SrN₂O₆ (P2₁/c, No. 14) | r2SCAN+rVV10 | net magnetic moment μ: 0.00 μ_B/atom
Bi₄YTm₃ (Pm3̄m, No. 221) | DFT (r2SCAN) | formation energy per atom: -1.05 eV atom⁻¹
Tl2GeO3 (P212121) | DFT (r2SCAN) | ρ: 7.56 g/cm3 | signed distance to the hull of all other phases (positive above): 64 meV atom⁻¹ | energy of cohesion: 4.04 eV atom⁻¹
GaKS₂ (I4̄2d, No. 122) | hybrid DFT (HSE06) | calculated lowest direct bandgap: 3.70 eV | calculated Eg (with SOC): 3.70 eV
InLiSi₂N₄ (Pc, No. 7) | DFT (r2SCAN) | cell volume per atom: 10.8 Å^3/atom
TlCa₅Co₂Se₈O₂₄ (C2, No. 5) | r2SCAN+U (remark: the magnetic order is undecided) | largest atomic magnetic moment: 2.51 μB | saturation magnetization: 0.11 T | energy of the lowest non-ferromagnetic order relative to the ferromagnetic state: 0.0 meV per magnetic atom
Sn₈Ge₂₃TcTe₃₂ (Cm, No. 8), (201) surface plane | r2SCAN+rVV10 | surface formation energy: 0.39 J/m2
Al₁₆Mg₁₀Ca₇Te₄₀ (R3, No. 146) | DFT (r2SCAN) | B0: 25 GPa
TcPb₁₅O₁₆ (P4mm, No. 99) | r2SCAN+rVV10 | ρ: 9.09 g/cm3 | signed distance to the hull of all other phases (positive above): 55 meV atom⁻¹ | energy of cohesion: 4.28 eV atom⁻¹
Y₅Si₄ (P2₁/c, No. 14) | DFT (r2SCAN) | net magnetic moment μ: 0.05 μ_B/atom
Zn₃La₄O₉ (Pnma, No. 62) | DFT (r2SCAN) | net magnetic moment μ: 0.00 μ_B/atom
GaFeRh₂ (I4/mmm, No. 139), (112) surface plane | DFT (r2SCAN) | r²SCAN ΔE_ads(O): 0.13 eV
Sn₉Cd₁₁Li₁₈AsHS₃₉ (P1, No. 1) | hybrid DFT (HSE06) | calculated lowest direct bandgap: 2.75 eV | calculated Eg (with SOC): 2.74 eV
BiPbLa₂ (Pmmn, No. 59) | r2SCAN+rVV10 | net magnetic moment μ: 0.00 μ_B/atom
Sr2CaZnGaAsO4 (P4/nmm) | DFT (r2SCAN) | cell volume per atom: 15.5 Å^3/atom
Ru₁₂Tl₁₂O₄₁ (I4̄m2, No. 119), neutral V_O, in the oxygen-rich limit | DFT (r2SCAN) | energy of formation: 0.56 eV
WMgN₂ (R3m, No. 160) | DFT (r2SCAN) | r2SCAN high-frequency relative permittivity: 9.78
Te20O41 (P1) | hybrid DFT (HSE06) | calculated Eg: 3.69 eV
Ta₂In₅La₅Sr₄O₂₄ (P1̄, No. 2), ion: Bi3+, site: La1 | r2SCAN with spin-orbit coupling, ΔSCF scaled to measurement | Bi³⁺ A-band absorption energy: 3.27 eV | Eem(Bi³⁺): 2.93 eV
La₂SeS₂ (Pnma, No. 62), (100) surface plane | DFT (r2SCAN) | r2SCAN molecular adsorption energy of NH₃: -0.97 eV
SnRh₂In₂Ni₂ZnO₁₂ (R3, No. 146) | DFT (r2SCAN) | ρ: 7.03 g/cm3 | signed distance to the hull of all other phases (positive above): 88 meV atom⁻¹ | energy of cohesion: 4.54 eV atom⁻¹ | total density of states (TDOS) at EF: 0.40 per eV per atom
Ag₂Y₇NaSi₆As₄ (Cm, No. 8) | DFT (r2SCAN) | formation energy per atom: -0.99 eV atom⁻¹
Mo₂ULi₂O₁₀ (P1̄, No. 2), (100) surface plane | DFT (r2SCAN) | surface formation energy: 0.24 J/m2
ilmenite-type ZnSiO₃ | DFT (r2SCAN) | calculated lowest direct bandgap: 4.93 eV
Fe₃CoBa₈S₁₆ (Pm, No. 6) | hybrid DFT (HSE06) | calculated Eg: 0.00 eV
W₂NbB₃ (Cmcm, No. 63) | DFT (r2SCAN) | calculated Eg: 0.00 eV
In₂NaK₅NHS₅ (P1, No. 1) | DFT (r2SCAN) | B0: 21 GPa
SnPt₂Sb (P6̄m2, No. 187), (112̄0) surface plane | DFT (r2SCAN) | vacuum work function: 4.80 eV
Ga₃Pa (P6₃/mmc, No. 194), (0001) surface plane | DFT (r2SCAN) | vacuum work function: 3.69 eV
Th₈EuPb₇Cl₄₈ (P3̄, No. 147) | r2SCAN+rVV10 | ρ: 4.31 g/cm3 | signed distance to the hull of all other phases (positive above): 76 meV atom⁻¹ | energy of cohesion: 4.31 eV atom⁻¹
Rh₄Co₃Ge (I4/mmm, No. 139) | DFT (r2SCAN) | ρ: 10.47 g/cm3 | signed distance to the hull of all other phases (positive above): 78 meV atom⁻¹ | energy of cohesion: 5.09 eV atom⁻¹ | total density of states (TDOS) at EF: 0.54 per eV per atom
Mg2Ta2Mo3N8 (Cmc21) | DFT-PBEsol | B0: 268 GPa